Simulation summary

formula; symmetry; case; theory; remark; total magnetic moment per cell [μB]; largest on-site spin moment [μB]
niobium iron antimonide (NbFeSb); F-43m; zirconium atom occupying a niobium lattice site, x_Zr = 25%; DFT (PBE); doubtful: the moment doesn't fit the electron count, so bands are partly filled on this k-mesh; 0.841; 0.275
Ga3Al4P5As2; R3m; lead atom occupying an aluminum lattice site (site 4 of 4), x_Pb = 8.33%; PBE+D3(BJ); doubtful; 0.196; 0.042